Calculated properties

wurtzite aluminium nitride (space group No. 186), point defect Co_Al, charge +1, 5 unpaired electrons / HSE06 / nearest-neighbor Co–N distance (3 N atoms) 1.89 Å / force constant k of the Co–N stretch (3 nearest N atoms) 7.9 eV/Å² / separation between cobalt and its 4th closest neighboring nitrogen atom 1.90 Å / spring constant along the line from cobalt to the 4th closest nitrogen atom 6.9 eV/Å²
cubic boron nitride (BN) (space group No. 216), point defect Co_B, neutral, 2 unpaired electrons / r2SCAN (remark: rough, as its electronic state depends on the k-points) / nearest-neighbor Co–N distance (4 N atoms) 1.78 Å